{"formula": "Ba3IrN3", "sg": "P6_3/m, No. 176", "xc": "r²SCAN", "magnitude of C_Q(Ir) [MHz]": 71.1, "Ir NQR frequency ν_NQR (highest line) [MHz]": 35.5}
{"formula": "Sr3Ca2Au", "sg": "Immm", "xc": "r²SCAN", "magnitude of C_Q(Au) [MHz]": 68.2, "Au NQR frequency ν_NQR (highest line) [MHz]": 35.3}
{"formula": "ZrAuGaSn", "sg": "Pmmm", "xc": "r²SCAN", "magnitude of C_Q(Au) [MHz]": 206, "Au NQR frequency ν_NQR (highest line) [MHz]": 103}
{"formula": "RbAuScTe3", "sg": "P2_1/m, No. 11", "xc": "r²SCAN+rVV10", "magnitude of C_Q(Au) [MHz]": 162, "Au NQR frequency ν_NQR (highest line) [MHz]": 81.1}